Computed values

According to DFT (r2SCAN), a (001) slab of MnAl2Ge (space group Cmcm) (slab thickness = 11.8 Å) (remark: doubtful: it includes the strain energy of another functional's geometry) has an E_surf of 1.62 J m-2.
At the DFT-PBEsol level, Ti2TaRu6Al3 (space group P-3m1) shows an electronic density of states near the Fermi level (within about 0.4 eV) of 0.706 states/eV per atom, a shear modulus (VRH average) of 105.2 GPa, a VRH Young's modulus of 275.1 GPa, a c11 of 380.8 GPa, a c12 of 167.6 GPa and a c13 of 166.0 GPa.